DFT results

[DFT-r2SCAN] Ac3Cu4Si4 (112) surface (space group P-4m2, tetragonal): work function = 3.30 eV
[DFT-r2SCAN] L12 LaPb3 (space group Pm-3m), (111) surface: work function = 3.61 eV